DFT results

Q: What does rev-vdW-DF2 give for *MoOCl4 + *Zn → *MoOCl3 + *ZnCl on Mo(110) (remark: this method puts whole depositions too far uphill)?
A: The reaction energy (each species adsorbed separately) is -0.42 eV.

Task: estimate the optB88-vdW//r2SCAN+rVV10 result for the reaction [C2H5O]* + MoCl5 → Cl* + [C2H5O]MoCl4 at a full inhibitor layer of ethanol (bound by EtOH + OH* → C2H5O* + H2O; 3.4 per nm²) on amorphous MoO3 slab with a surface OH density of 4.1 per nm², modeling the native oxide on molybdenum (1.46 nm² supercell) (remark: not checked against measurements; one patch of a glass that a learned potential made).
Answer: reaction energy (from the separated reactants to the separated products) -0.13 eV

Q: What does r2SCAN+rVV10 give for the etch step (*Si)GeH2F → *SiF + GeH2(g) (GeH2 leaving) on hydrogen-terminated silicon (111) with one Si-H bond per top-layer atom (1.15 nm² surface cell) (remark: this method missed its lab check on desorption)?
A: The reaction energy (to the separated products) is 1.66 eV.

Task: estimate the rev-vdW-DF2 result for CH3NH(ads) → CH3(ads) + NH(ads) on Ru(0001) (remark: not checked against measurements).
Answer: reaction energy (each species adsorbed separately) -0.92 eV

Task: estimate the RPBE//rev-vdW-DF2 result for SiH2Cl2_ad → SiHCl2_ad + H_ad on PtSi (011) (Si-terminated, axes b < a < c) (remark: not checked against measurements).
Answer: reaction energy (each species adsorbed separately) -1.31 eV

Task: estimate the r2SCAN+rVV10//rev-vdW-DF2 result for hydrogen transfer from adsorbed CH2CCH2 to the N-terminated ε-TaN(10-11) surface to form adsorbed CH2CCH (remark: not checked against measurements).
Answer: reaction energy (each species adsorbed separately) -0.81 eV

Q: What does HSE06-D3(BJ)//r2SCAN+rVV10 give for the reaction N-H* + RuO4 → N-RuO3(OH)* on β-Si3N4(0001) with 6.0 Si-H/nm² and 6.0 NH/nm² (1.50 nm² supercell) (remark: not checked against measurements; its electronic state is in doubt)?
A: The reaction energy (from the separated reactants to the adsorbed products) is 0.99 eV.

Q: What does optB88-vdW//rev-vdW-DF2 give for (CH3)2NNH2(a) → CH3N(CH2)NH2(a) + H(a) on the W(110) facet (remark: not checked against measurements)?
A: The reaction energy (each species adsorbed separately) is -0.75 eV.

Q: What does HSE06-D3(BJ)//r2SCAN+rVV10 give for the reaction O-H* + Ru(EtCp)2 → O-Ru(EtCp)* + EtCpH (Ru(EtCp)2 = bis(ethylcyclopentadienyl)ruthenium) at a full inhibitor layer of benzotriazole (bound by benzotriazole + OH* → C6H4N3* + H2O; 2.1 per nm²) on amorphous SiO2 with 4.1 OH per 100 Å² of surface (1.45 nm² supercell) (remark: not checked against measurements; one patch of a glass that a learned potential made; the slab has a lower form)?
A: The reaction energy (from the separated reactants to the adsorbed products) is 0.85 eV.

Task: estimate the rev-vdW-DF2 result for the reaction AlHF2* → AlF2* + H* on Al/Rh-terminated RhAl(110) (remark: this method puts whole depositions too far uphill).
Answer: reaction energy (each species adsorbed separately) -0.01 eV

Q: What does RPBE//rev-vdW-DF2 give for formation of cyclo[C(C)CHCHCHCH]* and H* from cyclo[C(CH)CHCHCHCH]* on the Rh(111) facet (remark: not checked against measurements)?
A: The reaction energy (each species adsorbed separately) is 0.05 eV.

Task: estimate the r2SCAN+rVV10//rev-vdW-DF2 result for the reaction C2H5* → CH3CH* + H* on Ni-terminated δ-Ni2Si(100) (axes b < a < c) (remark: not checked against measurements).
Answer: reaction energy (each species adsorbed separately) 0.42 eV

Task: estimate the RPBE//rev-vdW-DF2 result for NH_ads → H_ads + N_ads on Al3Sc(111), Al/Sc-terminated (remark: not checked against measurements).
Answer: reaction energy (each species adsorbed separately) 0.51 eV

Q: What does r2SCAN+rVV10 give for the reaction [C5H7O2]* + Mo(C6H6)2 → [C5H7O2]Mo(C6H6)* + C6H6 at a full inhibitor layer of acetylacetone (enol) (bound by Hacac + OH* → C5H7O2* + H2O; 3.6 per nm²) on amorphous Al2O3 with 7.2 OH per 100 Å² of surface (1.11 nm² supercell) (remark: not checked against measurements; a structure isn't fully relaxed; one patch of a glass that a learned potential made; the slab has a lower form)?
A: The reaction energy (from the separated reactants to the separated products) is 1.32 eV.

Q: What does optB88-vdW//r2SCAN+rVV10 give for the reaction HfCp(NMe2)3 → C11H22HfN3* + H* (by C-H scission; HfCp(NMe2)3 = (cyclopentadienyl)tris(dimethylamido)hafnium) at a full inhibitor layer of ethanol (bound by EtOH → C2H5O* + ½ H2; 4.7 per nm²) on pristine Cu(111) (1.48 nm² supercell) (remark: not checked against measurements; a product has no bond to the surface, and might desorb; the inhibitors move aside, over an unknown barrier)?
A: The reaction energy (from the separated reactants to the adsorbed products) is 0.42 eV.

Q: What does rev-vdW-DF2 give for cleavage of nitrogen from surface-bound CH2C(CH)N, with CH2CCH and N both staying adsorbed, on θ-CuAl2(001) terminated by aluminum (remark: not checked against measurements; the surface itself rearranges)?
A: The reaction energy (each species adsorbed separately) is -0.63 eV.